Simulation summary

Crystal, Space group, System, Method, Remark, Result, experimental value
AuPdLaGe2, P4/nmm, -, r²SCAN+SOC, -, formation energy per atom -0.80 eV/atom, -
In2Ca2Sr2N, I41/amd, -, MACE-MPA-0 (machine-learned potential), -, Hill shear modulus 26.17 GPa; aggregate Young's modulus Y (VRH) 64.16 GPa; single-crystal elastic constant C11 79.00 GPa; single-crystal elastic constant C12 13.86 GPa; single-crystal elastic constant C13 27.77 GPa; single-crystal elastic constant C33 55.51 GPa, -
SrPdSn3, I4mm, "Ca substituting for Sr, 1 in 5", HISS, -, mean density of states in a window of roughly ±0.4 eV centred on EF 0.258 states/eV per atom, -
In2Al3P5, R3m, "(11-20) surface, 4.0 Å film", DFT-r2SCAN, -, conduction band minimum below the vacuum level 3.59 eV, -
D88 Ti5Si3, -, -, MS-PBEl, -, mean density of states in a window of roughly ±0.4 eV centred on EF 0.642 states/eV per atom, -
TaVWSi6, Fmm2, "(010) surface, 11.9 Å film", DFT-r2SCAN, -, surface energy γ 2.18 J/m^2, -
TaMoS3Se, R3m, "neutral Se vacancy, 24-atom cell, from the pure elements", r²SCAN+D3(BJ), -, defect formation enthalpy ΔHf 3.23 eV, -
ZrSe2I2, -, atomically thin sheet, DFT (LDA), -, conduction band minimum below the vacuum level 4.73 eV, -
NbNi8, I4/mmm, -, MACE-MPA-0 (machine-learned potential), -, compression modulus 210 GPa, -
Cu3Ni5, R-3m, -, DFT-r2SCAN, -, mean density of states in a window of roughly ±0.4 eV centred on EF 0.951 states/eV per atom; spin polarisation in the vicinity of the Fermi level -60.31 %; maximum site-projected spin moment 0.591 μ_B, -
Ca3PBr2Cl, P4/mmm, -, vdW-DF2, -, formation energy per atom -2.23 eV/atom, -
Cu3Au-type Cu3Pt, -, "Ta replacing Cu, 1-in-24 replacement", r²SCAN+D3(BJ)+SOC, -, mean density of states in a window of roughly ±0.4 eV centred on EF 0.312 states/eV per atom, -
AuPtTi, I4mm, "neutral Ti-on-Au antisite, 27-atom supercell, referenced to the pure elements", DFT-PBEsol, -, defect formation enthalpy ΔHf 0.97 eV, -
ordered CaAuMg1.5Zn0.5Ga, C2, -, DFT-r2SCAN, -, volume per atom 20.8 Å³ per atom, -
TaFeRa2O6, Fm-3m, "neutral Fe vacancy defect, 40-atom host supercell", DFT-PBEsol, "not the ground state; doubtful: the moment doesn't fit the electron count, so bands are partly filled on this k-mesh", net μ_spin per cell 11.78 μ_B; maximum site-projected spin moment 3.154 μ_B, -
ordered Cd0.4Hg0.6Se0.6Te0.4, Cm, "Cl replacing Se (site 3 of 3), 1-in-9 replacement", r²SCAN+SOC, doubtful: it includes the strain energy of another functional's geometry, substitution energy E_sub -0.29 eV, -
ZrY14La, P4/mmm, "neutral Y vacancy defect (site 2 of 5), 32-atom supercell, referenced to the pure elements", PET-OMat-S (machine-learned potential), -, defect formation enthalpy ΔHf 1.74 eV, -
Au5Ba4Ge3, Cm, "neutral Ge vacancy defect (next to 3 Au and 1 Ge), 36-atom supercell, referenced to the pure elements", WC, doubtful: it includes the strain energy of another functional's geometry, defect formation enthalpy ΔHf 1.64 eV, -
MoTaS4, R3m, "neutral S vacancy defect (site 2 of 4), 24-atom supercell, referenced to the pure elements", MS0, doubtful: it includes the strain energy of another functional's geometry, defect formation enthalpy ΔHf 2.49 eV, -
HfPt4Se9Te, P3m1, "neutral Se vacancy (site 1 of 9), 45-atom cell, from the pure elements", rVV10, -, defect formation enthalpy ΔHf 1.70 eV, -
CoCu3Se4, P-43m, -, DFT-PBEsol, -, volume per atom 20.1 Å³ per atom, -
VTi3C2N2, P4/mmm, "Sn replacing vanadium, 1-in-4 replacement", optB88-vdW, -, mean density of states in a window of roughly ±0.4 eV centred on EF 0.419 states/eV per atom, -
Ga2GeO5, Pnnm, "Be replacing Ga (6-fold site), 1-in-8 replacement", DFT-PBEsol, -, net μ_spin per cell 1 μ_B; maximum site-projected spin moment 0.517 μ_B, -
ZnO, R3m, "(11-20) surface, 8.1-Å-thick slab", HISS, -, ionization potential 7.42 eV, ZnO (P63mc): ionisation energy = 7.82 eV (photoemission threshold)
Cd3S2Te, P3m1, "(11-20) surface, 4.3-Å-thick slab", DFT-HSE06, -, theoretical direct band gap 2.965 eV, -
BaNi3Zn2, P6/mmm, "neutral Zn vacancy, 36-atom cell", MS-PBEl, -, mean density of states in a window of roughly ±0.4 eV centred on EF 0.536 states/eV per atom, -
ZnGaAlS4, I-4, "Bi substituting for Zn, 1 in 5", DFT (LDA), doubtful: it includes the strain energy of another functional's geometry, substitution energy E_sub 3.63 eV, -
D022 Pt3V, -, -, DFT-r2SCAN, -, mean density of states in a window of roughly ±0.2 eV centred on EF 0.751 states/eV per atom; average electron speed at the Fermi level 3.989 10⁵ m/s; spin polarisation in the vicinity of the Fermi level 41.41 %; maximum site-projected spin moment 1.212 μ_B, "Pt3V (phase not stated): ordered moment = 1 μB (for V, 1.7 K, atomically ordered)"
Mg2GeO4, Pbam, "(110) surface, 8.9-Å-thick slab", DFT-HSE06, -, theoretical direct band gap 3.117 eV, "Mg2GeO4 (spinel, Fd-3m): optical gap = 5.1 eV (film, spectroscopic ellipsometry)"
NaRbO, P4/nmm, "(100) surface, 10.1-Å-thick slab", WC, -, ionization potential 2.45 eV, -
In3CuLa, I4mm, -, DFT-PBEsol, -, formation energy per atom -0.42 eV/atom, -
B3PAsSb, Cm, "(010) surface, 3.4-Å-thick slab", HISS+SOC, -, ionization potential 6.14 eV, -